Crystal; Space group; Case; Functional; Remark; Result
B4C; Cm; interstitial Si; r²SCAN; -; "distance from the Si atom to its nearest neighbour, C (charge +4) 1.83 Å; distance from the Si atom to its nearest neighbour, C (charge +2) 1.91 Å; distance from the Si atom to its nearest neighbour, B (charge -1) 1.82 Å"
H-covered Si(001)-2×1, with one As atom just under the site; -; reaction H* + H* → H2(g) (recombinative desorption) at neighbouring atoms of two dimers in one row (Si-H and Si-H), surface supercell of 2.36 nm²; RPBE//r²SCAN+rVV10; r2SCAN+rVV10 missed its lab check on barriers; "activation barrier 1.49 eV; reverse barrier (from the adsorbed products) 0.43 eV"
bare Ir(111); -; "reaction NMe2* → NMe* + CH3* (ligand's decomposition on a metal; following HNMe2 → NMe2* + H), 1.02 nm² cell"; r²SCAN+rVV10; -; "Bader charge of the reacting C atom at the transition state -0.13 e; Bader charge of the reacting N atom at the transition state -0.83 e"
θ-Al2O3; C2/m; vacancy of O, charge +1, spin 1/2, on the O site with 3 Al at a mean 1.83 Å, about Cs symmetry, nucleus: Al with 5 O at 1.84 to 1.97 Å, 3.43 Å from the atom with the most spin, mean of 2 alike; DD-PBE0 on HSE06 geometries; this charge is never the stable one; "quadrupole coupling eQVzz/h of ²⁷Al 8.47 MHz; net spin on the atom (in its Voronoi cell) 0.121 electrons"